| formula | case | theory | density of states N(E) averaged over approximately EF ± 0.2 eV [states/eV per atom] |
|---|---|---|---|
| IrTiSc | (001) film, ca. 8 Å thick, in the ordered crystal's own setting | EV93 | 1.112 |